Computed values

vdW-DF3-opt1 gives N_{C} in GaTi2C MAX phase (space group #194) (substituted fraction x = 1/8) a mean density of states in a window of roughly ±0.4 eV centred on EF of 0.380 states/eV per atom.
r2SCAN predicts that Pt_{Au} (next to 2 Al, 7 Au and 1 Sr) in Al2Au10Sr (space group #2) (substituted fraction x = 1/20) has a mean density of states in a window of roughly ±0.4 eV centred on EF of 0.252 states/eV per atom.
r²SCAN+D3(BJ) predicts that Mo_{Zr} (site 2 of 2) in Zr3Hf4N8 (space group #12) (substituted fraction x = 1/6) has a mean density of states in a window of roughly ±0.4 eV centred on EF of 0.259 states/eV per atom.
PBEsol gives AlHf4C2Sb (space group #187) a mean density of states in a window of roughly ±0.4 eV centred on EF of 0.368 states/eV per atom.
r2SCAN gives Hf4S3Se4Te (space group P3m1) a mean density of states in a window of roughly ±0.4 eV centred on EF of 0.181 states/eV per atom.
PBEsol predicts that neutral Pt_{Au} (site 1 of 2) in Au2PtY (space group #119) (36 atoms/cell) has a mean density of states in a window of roughly ±0.4 eV centred on EF of 0.300 states/eV per atom.
r²SCAN+rVV10 gives Mg_{V} in L12 Ir3V (substituted fraction x = 1/8) a mean density of states in a window of roughly ±0.4 eV centred on EF of 0.569 states/eV per atom.
v2-sregTM predicts that ZrCo4Pd (space group F-43m) has a mean density of states in a window of roughly ±0.4 eV centred on EF of 1.150 states/eV per atom, a spin polarization P close to the Fermi level of -69.07 % and a max. atomic spin moment ms of 1.573 Bohr magnetons.
PBEsol gives neutral Ge_{Al} in SnAl3IrY3Ge (space group #143) (27 atoms/cell) a mean density of states in a window of roughly ±0.4 eV centred on EF of 0.337 states/eV per atom.
optPBE-vdW predicts that RhNb3 (space group #225) has a mean density of states in a window of roughly ±0.4 eV centred on EF of 0.773 states/eV per atom.
rev-vdW-DF2 predicts that Al4Ir3 (space group #166) has a mean density of states in a window of roughly ±0.4 eV centred on EF of 0.398 states/eV per atom.
optB88-vdW predicts that Al2InPAs2 (space group #12) has a mean density of states in a window of roughly ±0.4 eV centred on EF of 0.367 states/eV per atom.